HSE06-D3(BJ)//r²SCAN+rVV10 run on amorphous SiO₂ with 4.1 OH/nm², reaction O-H* + MoO2Cl2 → O-MoO2Cl* + HCl at a full inhibitor layer of 2,2,6,6-tetramethyl-3,5-heptanedione (enol) (bound by Hthd + OH* → C11H19O2* + H2O; 1.4 per nm²), less one molecule per cell,, in-plane cell area 1.45 nm² (remark: not checked against measurements; one patch of a glass that a learned potential made; the slab has a lower form) finished: transition-state energy referenced to the reactants at infinite separation = -0.39 eV, energy barrier with respect to the adsorbed state = 0.61 eV, reaction energy from the separated reactants to the adsorbed products = -0.85 eV, reaction energy to the fully separated products, referenced to the separated reactants = -0.39 eV
r²SCAN+rVV10 run on clean (100) surface of TiN, reaction TiCl4 → TiCl4* (between the inhibitors) at a full inhibitor layer of acetylacetone (enol) (bound by Hacac → C5H7O2* + ½ H2; 3.4 per nm²), less one molecule per cell,, in-plane cell area 1.78 nm² (remark: not checked against measurements; the top may be a constrained point on the way into the layer) finished: transition-state energy referenced to the reactants at infinite separation = -1.14 eV
r²SCAN+rVV10 run on pristine W(110), reaction Hf(NMe2)4 → Hf(NMe2)3* + NMe2* (Hf(NMe2)4 = tetrakis(dimethylamido)hafnium) at a full inhibitor layer of isopropanol (bound by iPrOH → C3H7O* + ½ H2; 4.0 per nm²), in-plane cell area 1.48 nm² (remark: not checked against measurements; from a constrained structure, not a true saddle) finished: transition-state energy referenced to the reactants at infinite separation = 1.63 eV, energy barrier with respect to the adsorbed state = 2.37 eV, TS energy on the inhibited surface relative to that on the uninhibited surface, each at its best site = 5.21 eV
r²SCAN+rVV10 run on amorphous Si₃N₄ film surface with NH₂ and NH site densities of 4.3 and 4.3 nm⁻², respectively, reaction N-H* + HfCp(NMe2)3 → N-Hf(C5H5)(NMe2)2* + HNMe2 (HfCp(NMe2)3 = (cyclopentadienyl)tris(dimethylamido)hafnium) at a full inhibitor layer of 1,2,4-triazole (bound by triazole + NH2* → C2H2N3* + NH3; 3.4 per nm²), in-plane cell area 1.16 nm² (remark: not checked against measurements; an unconfirmed saddle; its edge-sharing tetrahedra may be unusually reactive; one patch of a glass that a learned potential made; the slab has a lower form) finished: transition-state energy referenced to the reactants at infinite separation = -0.24 eV, energy barrier with respect to the adsorbed state = 0.62 eV, TS energy on the inhibited surface relative to that on the uninhibited surface, each at its best site = 0.24 eV
r²SCAN+rVV10 run on pristine Ru(0001), reaction Hf(NMe2)4 → Hf(NMe2)3* + NMe2* (Hf(NMe2)4 = tetrakis(dimethylamido)hafnium) at a full inhibitor layer of hexafluoroacetylacetone (enol) (bound by Hhfac → C5HO2F6* + ½ H2; 2.5 per nm²), in-plane cell area 1.57 nm² (remark: not checked against measurements; an unconfirmed saddle; the inhibitors move aside, over an unknown barrier) finished: transition-state energy referenced to the reactants at infinite separation = 1.17 eV, energy barrier with respect to the adsorbed state = 2.04 eV, TS energy on the inhibited surface relative to that on the uninhibited surface, each at its best site = 4.36 eV
optB88-vdW//r²SCAN+rVV10 run on amorphous Al₂O₃ with 7.2 OH/nm², reaction O-H* + MoOF4 → O-MoOF3* + HF at a full inhibitor layer of aniline (bound by aniline + OH* → C6H6N* + H2O; 4.5 per nm²), in-plane cell area 1.11 nm² (remark: not checked against measurements; from a constrained structure, not a true saddle; one patch of a glass that a learned potential made; the slab has a lower form; the true top may be higher) finished: transition-state energy referenced to the reactants at infinite separation = 1.51 eV, energy barrier with respect to the adsorbed state = 2.05 eV, TS energy on the inhibited surface relative to that on the uninhibited surface, each at its best site = 2.72 eV
HSE06-D3(BJ)//r²SCAN+rVV10 run on amorphous HfO₂ with 6.7 OH/nm², reaction [C4H10N]* + Hf(NMe2)4 → NMe2* + [C4H10N]Hf(NMe2)3 (Hf(NMe2)4 = tetrakis(dimethylamido)hafnium) at a full inhibitor layer of butylamine (bound by BuNH2 + OH* → C4H10N* + H2O; 4.2 per nm²), less one molecule per cell,, in-plane cell area 1.19 nm² (remark: not checked against measurements; from a constrained structure, not a true saddle; one patch of a glass that a learned potential made; the constraint may raise the top; the products lie above the transition state) finished: transition-state energy referenced to the reactants at infinite separation = 0.07 eV
r²SCAN+rVV10 run on pristine Cu(111), reaction HfCp(NMe2)3 → Hf(C5H5)(NMe2)2* + NMe2* (HfCp(NMe2)3 = (cyclopentadienyl)tris(dimethylamido)hafnium) at a full inhibitor layer of hexanethiol (bound by HexSH → C6H13S* + ½ H2; 6.1 per nm²), in-plane cell area 1.48 nm² (remark: not checked against measurements; a surface atom is drawn up, over an unknown barrier; from a constrained structure, not a true saddle; its electronic state is in doubt) finished: transition-state energy referenced to the reactants at infinite separation = 3.80 eV, energy barrier with respect to the adsorbed state = 4.30 eV, TS energy on the inhibited surface relative to that on the uninhibited surface, each at its best site = 4.57 eV